Calculated properties

The Sc<sub>La</sub> defect (site 1 of 2) in triclinic W<sub>2</sub>La<sub>2</sub>O<sub>9</sub> (1 of 4 replaced) was studied in GGA-PBEsol, where its substitution energy E<sub>sub</sub> equals 2.02 eV.
Within PET-OMat-S+D3(BJ) (machine-learned potential), the Cl<sub>Br</sub> defect (site 1 of 3) in orthorhombic CuRb<sub>2</sub>Br<sub>3</sub> (space group Pnma, no. 62) (1 of 24 replaced) is found to have a substitution energy E<sub>sub</sub> of -0.40 eV.